With r2SCAN, we obtain for C15 lanthanum dialuminide a mean Bader effective charge Q$_{B}$ of La of 1.10 e and a mean Bader effective charge Q$_{B}$ of Al of -0.55 e.